r2SCAN on HSE06 geometries predicts that a defect pair of a substitutional zinc dopant and a substitutional zinc dopant (ZnSi–ZnSi) in diamond cubic silicon (charge +1, spin 1/2, about C2h symmetry, nucleus: Si with 4 Si at 2.35 to 2.36 Å, 3.79 Å from the atom with the most spin, mean of 4 alike) (remark: probably depends on the cell's size; sensitive to the k-mesh) has a local spin population from Voronoi analysis of 0.017 electrons.

r2SCAN gives As substituting for Si at the coincidence interface of C54 TiSi2(001) with Si-terminated 3C-SiC(111) (interfacial area of 0.59 nm² per solute, 3:7 surface-cell matching, rotated 10.7°, strains of 1.6% and 1% applied to SiC, a the shortest and c the longest lattice axis) (remark: this method missed its lab check; an idealized interface, with no sites tried inside the SiC; includes a transfer of charge that parted faces wouldn't have) a ΔW$_{sep}$ per solute atom (Rice-Wang), solute on the SiC fracture surface, negative for embrittlement of -0.42 eV and a segregation-induced change in W$_{sep}$ per unit area (solute staying on the SiC fracture surface) of -0.11 J/m².